Relaxed structures from a DFT study of CHOH adsorbed on Ru(10-15) precovered with 2.2 tmm per nm²

They can include metastable forms and reference structures, such as a clean host or a free molecule. Learned potentials proposed many of the starting structures, and made any amorphous part.

A slab (C12H18Ru80), relaxed in rev-vdW-DF2 with the first 40 atoms held:
110
Lattice="12.5651 0 0 -1.1695 10.7792 0 0 0 25" pbc="T T F"
Ru 6.883 0.747 6
Ru 6.591 3.442 6
Ru 6.299 6.136 6
Ru 6.006 8.831 6
Ru 0.308 0.034 6.134
Ru 0.016 2.728 6.134
Ru -0.276 5.423 6.134
Ru -0.569 8.118 6.134
Ru 4.544 1.856 6.803
Ru 4.252 4.551 6.803
Ru 3.96 7.246 6.803
Ru 3.667 9.941 6.803
Ru 10.535 1.143 6.937
Ru 10.242 3.838 6.937
Ru 9.95 6.533 6.937
Ru 9.657 9.227 6.937
Ru 2.498 0.271 7.607
Ru 2.205 2.966 7.607
Ru 1.913 5.661 7.607
Ru 1.621 8.355 7.607
Ru 8.196 2.252 7.741
Ru 7.903 4.947 7.741
Ru 7.611 7.642 7.741
Ru 7.318 10.337 7.741
Ru 0.159 1.381 8.411
Ru -0.134 4.075 8.411
Ru -0.426 6.77 8.411
Ru -0.718 9.465 8.411
Ru 6.149 0.667 8.544
Ru 5.857 3.362 8.544
Ru 5.564 6.057 8.544
Ru 5.272 8.752 8.544
Ru 10.385 2.49 9.214
Ru 10.092 5.185 9.214
Ru 9.8 7.88 9.214
Ru 9.508 10.574 9.214
Ru 3.81 1.777 9.348
Ru 3.518 4.471 9.348
Ru 3.225 7.166 9.348
Ru 2.933 9.861 9.348
Ru 8.369 0.892 10.028
Ru 8.053 3.6 10.013
Ru 7.749 6.289 10.004
Ru 7.477 8.999 10.02
Ru 1.761 0.191 10.131
Ru 1.464 2.883 10.123
Ru 1.187 5.581 10.123
Ru 0.879 8.283 10.12
Ru 5.998 2.016 10.791
Ru 5.714 4.708 10.792
Ru 5.411 7.399 10.8
Ru 5.119 10.098 10.783
Ru 11.679 3.991 10.942
Ru 11.389 6.699 10.938
Ru 11.098 9.382 10.927
Ru 11.966 1.295 10.959
Ru 3.929 0.424 11.602
Ru 3.636 3.115 11.635
Ru 3.348 5.824 11.644
Ru 3.049 8.511 11.594
Ru 9.624 2.42 11.723
Ru 9.358 5.108 11.702
Ru 9.072 7.759 11.673
Ru 8.724 10.467 11.875
Ru 1.592 1.526 12.335
Ru 1.306 4.263 12.322
Ru 0.983 6.895 12.323
Ru 0.739 9.642 12.413
Ru 7.53 0.867 12.458
Ru 7.232 3.509 12.477
Ru 6.932 6.198 12.476
Ru 6.707 8.884 12.495
Ru 11.659 5.373 13.124
Ru 11.286 8.032 13.11
Ru 11.049 10.738 13.141
Ru 11.878 2.689 13.173
Ru 5.021 4.635 13.222
Ru 5.288 1.954 13.252
Ru 4.701 7.304 13.256
Ru 4.395 10.022 13.292
C 8.321 9.918 13.988
H 7.528 9.117 14.25
H 9.132 0.059 14.483
C 1.471 9.732 14.518
H 9.363 3.375 14.564
H 9.098 7.349 14.598
C 9.604 9.462 14.602
C 9.93 8.056 14.722
C 10.311 2.864 14.753
C 2.912 9.86 14.826
H 1.069 8.794 14.934
H 0.917 10.584 14.937
C 4.728 0.378 15.005
H 4.029 1.245 15.013
H 3.283 7.725 14.975
C 3.802 8.711 14.986
H 10.194 1.861 15.156
C 0.124 2.999 15.207
C 11.423 3.677 15.166
C 11.296 5.13 15.19
C 10.482 10.438 15.189
H 1.025 3.6 15.357
H 10.285 5.483 15.427
H 11.206 0.558 15.613
H 0.175 1.993 15.627
H 10.585 7.812 15.574
H 5.511 0.455 15.768
H -0.488 5.66 15.751
H 4.572 8.776 15.765
H 11.309 10.039 15.791

A slab (C12H18Ru80), relaxed in rev-vdW-DF2 with the first 40 atoms held:
110
Lattice="12.5651 0 0 -1.1695 10.7792 0 0 0 25" pbc="T T F"
Ru 6.883 0.747 6
Ru 6.591 3.442 6
Ru 6.299 6.136 6
Ru 6.006 8.831 6
Ru 0.308 0.034 6.134
Ru 0.016 2.728 6.134
Ru -0.276 5.423 6.134
Ru -0.569 8.118 6.134
Ru 4.544 1.856 6.803
Ru 4.252 4.551 6.803
Ru 3.96 7.246 6.803
Ru 3.667 9.941 6.803
Ru 10.535 1.143 6.937
Ru 10.242 3.838 6.937
Ru 9.95 6.533 6.937
Ru 9.657 9.227 6.937
Ru 2.498 0.271 7.607
Ru 2.205 2.966 7.607
Ru 1.913 5.661 7.607
Ru 1.621 8.355 7.607
Ru 8.196 2.252 7.741
Ru 7.903 4.947 7.741
Ru 7.611 7.642 7.741
Ru 7.318 10.337 7.741
Ru 0.159 1.381 8.411
Ru -0.134 4.075 8.411
Ru -0.426 6.77 8.411
Ru -0.718 9.465 8.411
Ru 6.149 0.667 8.544
Ru 5.857 3.362 8.544
Ru 5.564 6.057 8.544
Ru 5.272 8.752 8.544
Ru 10.385 2.49 9.214
Ru 10.092 5.185 9.214
Ru 9.8 7.88 9.214
Ru 9.508 10.574 9.214
Ru 3.81 1.777 9.348
Ru 3.518 4.471 9.348
Ru 3.225 7.166 9.348
Ru 2.933 9.861 9.348
Ru 8.374 0.891 10.027
Ru 8.053 3.599 10.012
Ru 7.749 6.289 10.022
Ru 7.482 9 10.02
Ru 1.772 0.199 10.124
Ru 1.46 2.886 10.111
Ru 1.186 5.581 10.118
Ru 0.885 8.28 10.111
Ru 6.007 2.013 10.793
Ru 5.71 4.712 10.769
Ru 5.417 7.399 10.792
Ru 5.124 10.099 10.792
Ru 11.681 3.99 10.94
Ru 11.391 6.7 10.94
Ru 11.092 9.384 10.938
Ru 11.969 1.296 10.969
Ru 3.932 0.422 11.649
Ru 3.628 3.122 11.629
Ru 3.345 5.82 11.607
Ru 3.046 8.504 11.63
Ru 9.618 2.418 11.728
Ru 9.353 5.106 11.701
Ru 9.077 7.769 11.672
Ru 8.735 10.461 11.875
Ru 1.616 1.52 12.332
Ru 1.307 4.259 12.316
Ru 0.992 6.91 12.324
Ru 0.703 9.648 12.334
Ru 7.521 0.85 12.466
Ru 7.247 3.492 12.461
Ru 6.947 6.183 12.545
Ru 6.687 8.908 12.482
Ru 11.658 5.379 13.121
Ru 11.367 8.058 13.103
Ru 11.095 10.752 13.148
Ru 5.3 1.919 13.221
Ru 11.883 2.698 13.172
Ru 4.411 10.046 13.22
Ru 4.924 4.571 13.253
Ru 4.623 7.348 13.263
C 8.435 9.925 14.02
H 7.659 9.117 14.247
H 9.221 0.062 14.499
H 9.4 3.43 14.578
C 9.735 9.521 14.646
C 7.284 6.141 14.705
H 9.392 7.37 14.704
C 10.343 2.91 14.768
C 10.152 8.143 14.798
H 7.932 5.29 14.956
H 7.716 7.098 15.007
C 5.899 6.007 15.133
H 10.206 1.91 15.177
C 0.166 3.035 15.186
C 11.466 3.715 15.169
C 11.35 5.168 15.198
C 10.565 10.543 15.218
H 1.069 3.64 15.316
C 5.345 4.692 15.341
C 5.121 7.214 15.325
H 10.35 5.529 15.467
H 11.254 0.657 15.611
H 0.235 2.031 15.603
H 10.851 7.969 15.632
H 6.055 3.917 15.65
H -0.415 5.694 15.735
H 5.687 8.092 15.658
H 11.415 10.198 15.818
H 4.379 4.645 15.862
H 4.163 7.092 15.851

A slab (C12H18Ru80), relaxed in rev-vdW-DF2 with the first 40 atoms held:
110
Lattice="12.5651 0 0 -1.1695 10.7792 0 0 0 25" pbc="T T F"
Ru 6.883 0.747 6
Ru 6.591 3.442 6
Ru 6.299 6.136 6
Ru 6.006 8.831 6
Ru 0.308 0.034 6.134
Ru 0.016 2.728 6.134
Ru -0.276 5.423 6.134
Ru -0.569 8.118 6.134
Ru 4.544 1.856 6.803
Ru 4.252 4.551 6.803
Ru 3.96 7.246 6.803
Ru 3.667 9.941 6.803
Ru 10.535 1.143 6.937
Ru 10.242 3.838 6.937
Ru 9.95 6.533 6.937
Ru 9.657 9.227 6.937
Ru 2.498 0.271 7.607
Ru 2.205 2.966 7.607
Ru 1.913 5.661 7.607
Ru 1.621 8.355 7.607
Ru 8.196 2.252 7.741
Ru 7.903 4.947 7.741
Ru 7.611 7.642 7.741
Ru 7.318 10.337 7.741
Ru 0.159 1.381 8.411
Ru -0.134 4.075 8.411
Ru -0.426 6.77 8.411
Ru -0.718 9.465 8.411
Ru 6.149 0.667 8.544
Ru 5.857 3.362 8.544
Ru 5.564 6.057 8.544
Ru 5.272 8.752 8.544
Ru 10.385 2.49 9.214
Ru 10.092 5.185 9.214
Ru 9.8 7.88 9.214
Ru 9.508 10.574 9.214
Ru 3.81 1.777 9.348
Ru 3.518 4.471 9.348
Ru 3.225 7.166 9.348
Ru 2.933 9.861 9.348
Ru 8.333 0.902 10.005
Ru 8.06 3.608 10.02
Ru 7.784 6.286 10.026
Ru 7.471 8.983 10.013
Ru 1.766 0.191 10.12
Ru 1.463 2.893 10.132
Ru 1.178 5.58 10.119
Ru 0.887 8.276 10.123
Ru 5.996 2.009 10.799
Ru 5.703 4.709 10.781
Ru 5.415 7.406 10.796
Ru 5.129 10.101 10.789
Ru 11.682 3.991 10.927
Ru 11.38 6.668 10.945
Ru 11.973 1.297 10.952
Ru 11.095 9.389 10.95
Ru 3.933 0.434 11.642
Ru 3.631 3.122 11.595
Ru 3.346 5.814 11.597
Ru 3.055 8.504 11.633
Ru 9.651 2.376 11.678
Ru 9.068 7.805 11.719
Ru 8.748 10.482 11.714
Ru 9.305 5.093 11.871
Ru 1.582 1.534 12.325
Ru 0.988 6.948 12.331
Ru 0.737 9.594 12.317
Ru 1.32 4.243 12.411
Ru 7.519 0.814 12.477
Ru 7.284 3.499 12.491
Ru 6.95 6.262 12.461
Ru 6.648 8.896 12.478
Ru 11.872 2.667 13.098
Ru 11.618 5.365 13.148
Ru 11.399 8.062 13.141
Ru 4.44 10.024 13.22
Ru 11.002 10.726 13.17
Ru 5.281 1.913 13.257
Ru 4.972 4.634 13.292
Ru 4.702 7.342 13.253
C 8.828 4.618 13.972
H 8.058 3.8 14.251
H 9.64 2.115 14.54
C 2.053 4.265 14.519
H 8.45 5.541 14.45
C 10.123 4.209 14.584
C 10.482 2.807 14.676
H 8.773 9.656 14.727
C 3.49 4.437 14.825
H 1.688 3.304 14.917
C 9.597 10.361 14.863
H 3.913 2.311 14.988
C 4.41 3.311 14.986
H 1.469 5.086 14.959
C 4.106 5.749 15.002
H 3.39 6.6 14.995
C 0.553 0.011 15.179
H 10.477 0.554 15.249
C 10.951 5.201 15.191
C 11.084 8.393 15.215
C 10.881 9.834 15.21
H 0.412 10.438 15.3
H 10.473 6.111 15.538
H 10.168 7.863 15.506
H 0.364 1.014 15.573
H 11.103 2.566 15.558
H -0.592 8.03 15.749
H 5.182 3.397 15.761
H 11.77 4.843 15.829
H 4.88 5.845 15.772

A slab (C12H18Ru80), relaxed in rev-vdW-DF2 with the first 40 atoms held:
110
Lattice="12.5651 0 0 -1.1695 10.7792 0 0 0 25" pbc="T T F"
Ru 6.883 0.747 6
Ru 6.591 3.442 6
Ru 6.299 6.136 6
Ru 6.006 8.831 6
Ru 0.308 0.034 6.134
Ru 0.016 2.728 6.134
Ru -0.276 5.423 6.134
Ru -0.569 8.118 6.134
Ru 4.544 1.856 6.803
Ru 4.252 4.551 6.803
Ru 3.96 7.246 6.803
Ru 3.667 9.941 6.803
Ru 10.535 1.143 6.937
Ru 10.242 3.838 6.937
Ru 9.95 6.533 6.937
Ru 9.657 9.227 6.937
Ru 2.498 0.271 7.607
Ru 2.205 2.966 7.607
Ru 1.913 5.661 7.607
Ru 1.621 8.355 7.607
Ru 8.196 2.252 7.741
Ru 7.903 4.947 7.741
Ru 7.611 7.642 7.741
Ru 7.318 10.337 7.741
Ru 0.159 1.381 8.411
Ru -0.134 4.075 8.411
Ru -0.426 6.77 8.411
Ru -0.718 9.465 8.411
Ru 6.149 0.667 8.544
Ru 5.857 3.362 8.544
Ru 5.564 6.057 8.544
Ru 5.272 8.752 8.544
Ru 10.385 2.49 9.214
Ru 10.092 5.185 9.214
Ru 9.8 7.88 9.214
Ru 9.508 10.574 9.214
Ru 3.81 1.777 9.348
Ru 3.518 4.471 9.348
Ru 3.225 7.166 9.348
Ru 2.933 9.861 9.348
Ru 8.369 0.897 10.028
Ru 8.056 3.595 10.014
Ru 7.752 6.284 10.006
Ru 7.472 8.997 10.015
Ru 1.759 0.192 10.128
Ru 1.466 2.89 10.123
Ru 1.181 5.579 10.123
Ru 0.877 8.285 10.127
Ru 5.998 2.015 10.796
Ru 5.713 4.708 10.792
Ru 5.406 7.398 10.796
Ru 5.117 10.098 10.782
Ru 11.963 1.275 10.934
Ru 11.678 3.99 10.902
Ru 11.384 6.708 10.928
Ru 11.09 9.38 10.934
Ru 3.919 0.428 11.6
Ru 3.636 3.12 11.632
Ru 3.346 5.819 11.637
Ru 3.04 8.506 11.594
Ru 9.641 2.418 11.75
Ru 9.341 5.097 11.742
Ru 9.068 7.763 11.68
Ru 8.709 10.467 11.88
Ru 1.574 1.532 12.322
Ru 0.987 6.932 12.313
Ru 1.277 4.244 12.387
Ru 0.728 9.635 12.413
Ru 7.533 0.868 12.463
Ru 7.243 3.504 12.484
Ru 6.938 6.203 12.476
Ru 6.696 8.884 12.485
Ru 11.837 2.659 13.119
Ru 11.515 5.366 13.1
Ru 11.275 8.048 13.112
Ru 11.042 10.769 13.137
Ru 5.276 1.956 13.25
Ru 5.035 4.635 13.224
Ru 4.691 7.294 13.25
Ru 4.383 10.02 13.289
C 8.216 9.913 13.974
H 7.478 9.061 14.242
H 8.976 0.039 14.46
C 1.696 4.377 14.534
C 1.464 9.669 14.523
C 9.52 9.557 14.598
H 2.169 5.344 14.746
H 9.156 7.42 14.715
H 2.345 3.53 14.794
C 9.947 8.178 14.758
C 2.905 9.834 14.824
H 1.095 8.713 14.93
C 4.699 0.363 14.998
H 3.987 1.219 14.995
C 0.313 4.253 14.971
H 3.323 7.707 14.986
C 3.821 8.706 14.985
H 0.887 10.494 14.966
C 10.281 10.642 15.14
C -0.247 2.937 15.186
C -0.497 5.436 15.164
H 10.903 0.77 15.4
H 0.052 6.349 15.422
H 0.466 2.164 15.492
H 10.644 8.022 15.601
H 11.145 5.302 15.744
H 5.474 0.456 15.768
H 11.377 2.915 15.753
H 4.592 8.789 15.761
H 11.105 10.389 15.821

A slab (C13H20ORu80), relaxed in rev-vdW-DF2 with the first 40 atoms held:
114
Lattice="12.5651 0 0 -1.1695 10.7792 0 0 0 22.5" pbc="T T F"
Ru 6.883 0.747 6
Ru 6.591 3.442 6
Ru 6.299 6.136 6
Ru 6.006 8.831 6
Ru 0.308 0.034 6.134
Ru 0.016 2.728 6.134
Ru -0.276 5.423 6.134
Ru -0.569 8.118 6.134
Ru 4.544 1.856 6.804
Ru 4.252 4.551 6.804
Ru 3.96 7.246 6.804
Ru 3.667 9.941 6.804
Ru 10.535 1.143 6.937
Ru 10.242 3.838 6.937
Ru 9.95 6.533 6.937
Ru 9.657 9.227 6.937
Ru 2.498 0.271 7.607
Ru 2.205 2.966 7.607
Ru 1.913 5.661 7.607
Ru 1.621 8.355 7.607
Ru 8.196 2.252 7.741
Ru 7.903 4.947 7.741
Ru 7.611 7.642 7.741
Ru 7.318 10.337 7.741
Ru 0.159 1.381 8.411
Ru -0.134 4.075 8.411
Ru -0.426 6.77 8.411
Ru -0.718 9.465 8.411
Ru 6.149 0.667 8.544
Ru 5.857 3.362 8.544
Ru 5.564 6.057 8.544
Ru 5.272 8.752 8.544
Ru 10.385 2.49 9.214
Ru 10.092 5.185 9.214
Ru 9.8 7.88 9.214
Ru 9.508 10.574 9.214
Ru 3.81 1.777 9.348
Ru 3.518 4.471 9.348
Ru 3.225 7.166 9.348
Ru 2.933 9.861 9.348
Ru 8.341 0.907 10.002
Ru 8.058 3.597 10.009
Ru 7.767 6.297 10.013
Ru 7.467 8.994 10.01
Ru 1.764 0.184 10.112
Ru 1.472 2.887 10.123
Ru 1.179 5.575 10.123
Ru 0.887 8.28 10.118
Ru 6.012 2.018 10.788
Ru 5.715 4.725 10.783
Ru 5.421 7.389 10.791
Ru 5.122 10.104 10.783
Ru 11.975 1.323 10.923
Ru 11.39 6.678 10.944
Ru 11.1 9.37 10.916
Ru 11.678 3.993 10.962
Ru 3.928 0.432 11.607
Ru 3.631 3.136 11.632
Ru 3.354 5.826 11.634
Ru 3.036 8.513 11.628
Ru 9.613 2.404 11.737
Ru 9.324 5.106 11.719
Ru 9.047 7.81 11.714
Ru 8.766 10.494 11.709
Ru 1.595 1.516 12.338
Ru 1.313 4.255 12.319
Ru 1.006 6.944 12.316
Ru 0.695 9.603 12.318
Ru 6.697 8.874 12.449
Ru 7.59 0.796 12.527
Ru 7.255 3.529 12.466
Ru 6.997 6.214 12.462
Ru 11.362 8.064 13.109
Ru 10.966 10.705 13.094
Ru 5.264 2.019 13.241
Ru 11.943 2.634 13.155
Ru 11.564 5.373 13.175
Ru 5.019 4.562 13.281
Ru 4.712 7.397 13.285
Ru 4.419 10.003 13.309
H 2.647 5.78 14.499
H 8.935 5.897 14.463
H 1.938 1.723 14.552
C 7.861 0.54 14.692
C 0.993 2.304 14.668
C 9.907 5.443 14.684
C 4.55 5.932 14.717
H 7.564 10.683 14.895
H 9.847 4.419 15.046
C 5.385 0.772 15.053
C -0.162 1.538 15.115
H 8.012 1.566 15.059
H 1.189 3.291 15.099
C 10.948 6.321 15.133
C 10.771 7.768 15.117
C 5.412 10.728 15.117
C 12.442 0.094 15.184
C 11.188 2.298 15.186
H 9.735 8.107 15.248
H 10.255 1.754 15.344
H 5.566 1.88 15.252
C -0.315 5.727 15.251
O 3.275 5.847 15.264
C 5.212 9.323 15.316
H 6.102 8.694 15.41
H 5.277 6.008 15.546
H 0.526 6.393 15.462
H -0.322 10.444 15.461
H 4.489 0.428 15.582
H 11.234 3.267 15.683
H -0.225 4.744 15.714
H 11.483 8.316 15.745
H 10.428 10.416 15.716
H 4.354 8.998 15.913

A slab (C13H20ORu80), relaxed in rev-vdW-DF2 with the first 40 atoms held:
114
Lattice="12.5651 0 0 -1.1695 10.7792 0 0 0 22.5" pbc="T T F"
Ru 6.883 0.747 6
Ru 6.591 3.442 6
Ru 6.299 6.136 6
Ru 6.006 8.831 6
Ru 0.308 0.034 6.134
Ru 0.016 2.728 6.134
Ru -0.276 5.423 6.134
Ru -0.569 8.118 6.134
Ru 4.544 1.856 6.804
Ru 4.252 4.551 6.804
Ru 3.96 7.246 6.804
Ru 3.667 9.941 6.804
Ru 10.535 1.143 6.937
Ru 10.242 3.838 6.937
Ru 9.95 6.533 6.937
Ru 9.657 9.227 6.937
Ru 2.498 0.271 7.607
Ru 2.205 2.966 7.607
Ru 1.913 5.661 7.607
Ru 1.621 8.355 7.607
Ru 8.196 2.252 7.741
Ru 7.903 4.947 7.741
Ru 7.611 7.642 7.741
Ru 7.318 10.337 7.741
Ru 0.159 1.381 8.411
Ru -0.134 4.075 8.411
Ru -0.426 6.77 8.411
Ru -0.718 9.465 8.411
Ru 6.149 0.667 8.544
Ru 5.857 3.362 8.544
Ru 5.564 6.057 8.544
Ru 5.272 8.752 8.544
Ru 10.385 2.49 9.214
Ru 10.092 5.185 9.214
Ru 9.8 7.88 9.214
Ru 9.508 10.574 9.214
Ru 3.81 1.777 9.348
Ru 3.518 4.471 9.348
Ru 3.225 7.166 9.348
Ru 2.933 9.861 9.348
Ru 8.345 0.902 10.013
Ru 8.057 3.597 10.011
Ru 7.769 6.298 10.016
Ru 7.468 8.993 10.009
Ru 1.77 0.183 10.117
Ru 1.476 2.888 10.127
Ru 1.179 5.575 10.126
Ru 0.889 8.281 10.121
Ru 6.002 2.014 10.768
Ru 5.71 4.728 10.788
Ru 5.425 7.389 10.79
Ru 5.127 10.098 10.769
Ru 11.975 1.321 10.927
Ru 11.387 6.677 10.945
Ru 11.096 9.373 10.918
Ru 11.679 3.992 10.964
Ru 3.935 0.427 11.614
Ru 3.638 3.122 11.632
Ru 3.354 5.818 11.627
Ru 3.04 8.514 11.643
Ru 9.625 2.404 11.729
Ru 9.318 5.101 11.726
Ru 9.044 7.811 11.722
Ru 8.768 10.491 11.711
Ru 1.598 1.521 12.339
Ru 1.314 4.255 12.321
Ru 1.004 6.945 12.318
Ru 0.691 9.599 12.323
Ru 7.57 0.825 12.512
Ru 7.245 3.547 12.462
Ru 7.007 6.223 12.466
Ru 6.674 8.867 12.467
Ru 11.355 8.064 13.108
Ru 10.971 10.706 13.101
Ru 5.25 1.976 13.248
Ru 11.952 2.632 13.162
Ru 11.566 5.373 13.175
Ru 4.383 9.982 13.248
Ru 5.026 4.567 13.283
Ru 4.718 7.4 13.283
H 2.019 1.718 14.488
H 2.683 5.759 14.498
H 8.963 5.859 14.512
C 8.026 0.918 14.635
C 1.077 2.307 14.617
C 9.947 5.427 14.719
C 4.584 5.95 14.72
H 8.44 1.913 14.841
H 8.723 0.102 14.866
H 1.294 3.293 15.041
C 6.657 0.73 15.083
C -0.065 1.55 15.108
H 9.918 4.404 15.089
C 10.981 6.326 15.141
C 10.781 7.769 15.122
C 12.531 0.104 15.178
C 11.295 2.314 15.235
C -0.268 5.755 15.233
C 5.824 1.895 15.301
O 3.311 5.804 15.263
H 9.742 8.095 15.261
C 4.98 10.17 15.291
H 0.564 6.439 15.42
H -0.227 10.449 15.423
H 10.375 1.771 15.454
H 5.314 6.028 15.548
H 6.355 2.803 15.61
H 5.728 9.418 15.568
H 11.369 3.287 15.722
H -0.146 4.776 15.697
H 11.492 8.329 15.742
H 10.532 10.435 15.74
H 4.897 1.721 15.867
H 4.05 10.093 15.872

A slab (C13H20ORu80), relaxed in rev-vdW-DF2 with the first 40 atoms held:
114
Lattice="12.5651 0 0 -1.1695 10.7792 0 0 0 22.5" pbc="T T F"
Ru 6.883 0.747 6
Ru 6.591 3.442 6
Ru 6.299 6.136 6
Ru 6.006 8.831 6
Ru 0.308 0.034 6.134
Ru 0.016 2.728 6.134
Ru -0.276 5.423 6.134
Ru -0.569 8.118 6.134
Ru 4.544 1.856 6.804
Ru 4.252 4.551 6.804
Ru 3.96 7.246 6.804
Ru 3.667 9.941 6.804
Ru 10.535 1.143 6.937
Ru 10.242 3.838 6.937
Ru 9.95 6.533 6.937
Ru 9.657 9.227 6.937
Ru 2.498 0.271 7.607
Ru 2.205 2.966 7.607
Ru 1.913 5.661 7.607
Ru 1.621 8.355 7.607
Ru 8.196 2.252 7.741
Ru 7.903 4.947 7.741
Ru 7.611 7.642 7.741
Ru 7.318 10.337 7.741
Ru 0.159 1.381 8.411
Ru -0.134 4.075 8.411
Ru -0.426 6.77 8.411
Ru -0.718 9.465 8.411
Ru 6.149 0.667 8.544
Ru 5.857 3.362 8.544
Ru 5.564 6.057 8.544
Ru 5.272 8.752 8.544
Ru 10.385 2.49 9.214
Ru 10.092 5.185 9.214
Ru 9.8 7.88 9.214
Ru 9.508 10.574 9.214
Ru 3.81 1.777 9.348
Ru 3.518 4.471 9.348
Ru 3.225 7.166 9.348
Ru 2.933 9.861 9.348
Ru 8.35 0.914 10.02
Ru 8.077 3.584 10.029
Ru 7.766 6.292 10.019
Ru 7.46 8.986 10
Ru 1.758 0.202 10.122
Ru 1.465 2.886 10.127
Ru 1.169 5.577 10.125
Ru 0.89 8.274 10.121
Ru 5.993 2.016 10.784
Ru 5.706 4.72 10.8
Ru 5.426 7.392 10.788
Ru 5.121 10.091 10.793
Ru 11.976 1.3 10.93
Ru 11.386 6.684 10.941
Ru 11.099 9.394 10.936
Ru 11.681 3.988 10.96
Ru 3.927 0.422 11.588
Ru 3.633 3.12 11.617
Ru 3.351 5.809 11.604
Ru 3.052 8.508 11.636
Ru 9.326 5.108 11.729
Ru 9.06 7.802 11.704
Ru 8.782 10.455 11.671
Ru 9.599 2.377 11.872
Ru 1.303 4.216 12.341
Ru 1.01 6.949 12.322
Ru 0.689 9.587 12.322
Ru 1.615 1.537 12.42
Ru 7.575 0.81 12.491
Ru 7.241 3.572 12.47
Ru 6.986 6.219 12.466
Ru 6.654 8.89 12.475
Ru 11.938 2.659 13.143
Ru 11.366 8.064 13.118
Ru 10.984 10.725 13.11
Ru 11.581 5.383 13.181
Ru 4.42 9.969 13.25
Ru 5.245 1.949 13.309
Ru 5.008 4.559 13.314
Ru 4.731 7.416 13.277
C 9.183 1.835 13.984
H 8.395 1.028 14.244
C 2.353 1.399 14.522
H 8.819 2.751 14.482
H 2.661 5.875 14.479
H 9.013 6.048 14.507
C 10.467 1.385 14.598
H 8.795 10.052 14.599
C 9.962 5.545 14.717
C 4.569 5.997 14.722
C 9.626 10.76 14.721
C 3.788 1.551 14.843
H 1.98 0.419 14.863
C 4.722 0.429 14.931
H 3.052 10.202 14.907
H 1.774 2.201 15.002
C 4.374 2.842 15.138
H 9.842 4.542 15.122
C 11.341 2.365 15.183
H 3.66 3.672 15.212
C -0.242 5.707 15.25
O 3.281 5.957 15.25
C 11.054 6.368 15.156
C 10.918 7.821 15.166
H 9.897 8.171 15.364
H 0.635 6.328 15.452
H 10.891 3.264 15.601
H 5.289 6.062 15.557
H 10.282 10.519 15.573
H 5.484 0.493 15.718
H -0.19 4.702 15.668
H 12.164 1.969 15.792
H -0.89 8.357 15.755
H 5.176 2.884 15.883

A slab (C13H20ORu80), relaxed in rev-vdW-DF2 with the first 40 atoms held:
114
Lattice="12.5651 0 0 -1.1695 10.7792 0 0 0 22.5" pbc="T T F"
Ru 6.883 0.747 6
Ru 6.591 3.442 6
Ru 6.299 6.136 6
Ru 6.006 8.831 6
Ru 0.308 0.034 6.134
Ru 0.016 2.728 6.134
Ru -0.276 5.423 6.134
Ru -0.569 8.118 6.134
Ru 4.544 1.856 6.804
Ru 4.252 4.551 6.804
Ru 3.96 7.246 6.804
Ru 3.667 9.941 6.804
Ru 10.535 1.143 6.937
Ru 10.242 3.838 6.937
Ru 9.95 6.533 6.937
Ru 9.657 9.227 6.937
Ru 2.498 0.271 7.607
Ru 2.205 2.966 7.607
Ru 1.913 5.661 7.607
Ru 1.621 8.355 7.607
Ru 8.196 2.252 7.741
Ru 7.903 4.947 7.741
Ru 7.611 7.642 7.741
Ru 7.318 10.337 7.741
Ru 0.159 1.381 8.411
Ru -0.134 4.075 8.411
Ru -0.426 6.77 8.411
Ru -0.718 9.465 8.411
Ru 6.149 0.667 8.544
Ru 5.857 3.362 8.544
Ru 5.564 6.057 8.544
Ru 5.272 8.752 8.544
Ru 10.385 2.49 9.214
Ru 10.092 5.185 9.214
Ru 9.8 7.88 9.214
Ru 9.508 10.574 9.214
Ru 3.81 1.777 9.348
Ru 3.518 4.471 9.348
Ru 3.225 7.166 9.348
Ru 2.933 9.861 9.348
Ru 8.345 0.904 10.01
Ru 8.058 3.603 10.013
Ru 7.762 6.295 10.009
Ru 7.46 8.988 10.006
Ru 1.757 0.187 10.117
Ru 1.481 2.89 10.125
Ru 1.173 5.582 10.109
Ru 0.882 8.274 10.121
Ru 6.012 2.028 10.786
Ru 5.711 4.694 10.79
Ru 5.412 7.412 10.784
Ru 5.136 10.105 10.787
Ru 11.976 1.29 10.948
Ru 11.678 3.984 10.919
Ru 11.391 6.691 10.892
Ru 11.089 9.404 10.924
Ru 3.905 0.433 11.641
Ru 3.647 3.138 11.635
Ru 3.331 5.816 11.624
Ru 3.042 8.512 11.613
Ru 9.632 2.409 11.724
Ru 9.333 5.098 11.742
Ru 9.051 7.795 11.728
Ru 8.741 10.492 11.72
Ru 1.596 1.582 12.318
Ru 1.287 4.193 12.313
Ru 0.713 9.615 12.315
Ru 0.969 6.951 12.38
Ru 7.543 0.846 12.474
Ru 7.303 3.51 12.464
Ru 6.995 6.181 12.452
Ru 6.709 8.877 12.526
Ru 11.919 2.674 13.106
Ru 11.522 5.317 13.098
Ru 11.194 8.03 13.097
Ru 4.379 10.093 13.241
Ru 11.033 10.763 13.164
Ru 5.303 1.865 13.277
Ru 5.008 4.7 13.283
Ru 4.722 7.303 13.307
H 2.949 3.132 14.504
C 1.3 7.159 14.537
H 9.767 0.206 14.709
C 4.858 3.243 14.72
C 6.983 8.557 14.691
H 2.096 6.45 14.8
H 1.567 8.201 14.753
H 7.845 7.904 14.882
C 9.635 10.681 14.862
C -0.041 6.777 14.959
C 0.562 0.535 15.121
C 11.373 2.348 15.127
C -0.368 5.387 15.122
C 5.695 7.994 15.122
C 4.521 8.848 15.055
H 7.154 9.57 15.077
C 11.749 0.94 15.154
H 1.328 1.312 15.205
C 11.517 7.79 15.192
H 4.737 9.951 15.246
H 10.303 2.544 15.276
O 3.581 3.192 15.268
H 0.486 4.726 15.302
C 5.461 6.593 15.319
H 9.769 9.689 15.297
H 6.338 5.947 15.424
H 5.587 3.303 15.548
H 3.621 8.531 15.593
H -0.677 8.717 15.631
H -0.312 10.368 15.572
H 12.012 2.987 15.745
H 11.317 5.162 15.74
H 10.595 7.429 15.67
H 4.593 6.288 15.913
